First-principles data

| Formula | Symmetry | Case | Method | Remark | Theoretical electronic band gap [eV] |
|---|---|---|---|---|---|
| (001) Ca2MgO3 surface | Immm, No. 71 | d_slab = 4.9 Å | r²SCAN | - | 1.8 |
| LaRh | P2_1/m, No. 11 | - | TM | - | 0.0 |
| In2Te | - | (100) film, t ≈ 9 Å, outermost In atoms replaced with Tl | HSEsol | - | 0.0 |
| Pd3Ni3Ag2AuIn6 | R3, No. 146 | - | r²SCAN | - | 0.0 |
| Au4Cu | I4/m | - | GGA-PBEsol | - | 0.0 |
| (010) HgN2 surface | C2/m, No. 12 | d_slab = 8.7 Å | HSE03 | - | 1.9 |
| InAl2As3 | Pmn21 | - | GW (G0W0 from r2SCAN) | - | 1.5 |
| Ga3AlAs3Sb | R3m | (11-20) surface, 4.1 Å film | r²SCAN | - | 1.8 |
| (100) Au8In surface | C2/m, No. 12 | d_slab = 4.3 Å | LDA | - | 0.0 |
| Ta2IrCo2 | P4/mbm, No. 127 | - | GGA-PBEsol | - | 0.0 |
| (110) Ag3Cu7 surface | P4mm, No. 99 | d_slab = 7.7 Å | HSE06 | - | 0.0 |
| (11-20) BaMgCu2 surface | R-3m, No. 166 | d_slab = 9.0 Å | HSE12s | - | 0.0 |
| (110) Ta2Ni2GeSi surface | Pmc2_1, No. 26 | d_slab = 9.8 Å | HSE06 | - | 0.0 |
| (110) Nb4Ru surface | C2/m, No. 12 | d_slab = 12.7 Å | HSE06 | - | 0.0 |
| CuI2Cl | P2_1/m, No. 11 | - | HSE06 | - | 1.5 |
| LiPdH | P4/mmm | - | r2SCAN-L | - | 0.0 |
| BiSeCl | Pnma | - | LDA | - | 1.5 |
| (001) Hf5TaRu6 surface | Immm, No. 71 | d_slab = 6.8 Å | GGA-PBEsol | - | 0.0 |
| MnMoPtNi | Pmmm, No. 47 | - | WC | doubtful | 0.0 |
| PdZrSb2 | - | (100) film, thickness: approx. 8 Å, indexing: ordered cell, substitution: Sn for outermost Sb | GGA-PBEsol | - | 0.0 |
| FeZn3 | I4/mmm, No. 139 | - | GGA-PBEsol | - | 0.0 |
| Zn2Cd3SeTe4 | P1, No. 1 | - | PBE0 | - | 2.3 |
| (100) LaAgCuGe2 surface | I-4m2, No. 119 | d_slab = 6.4 Å | r2SCAN+D3(BJ)-ATM+SOC | - | 0.0 |
| (110) TaNi2Al3 surface | P4/mmm, No. 123 | d_slab = 8.1 Å | r²SCAN | - | 0.0 |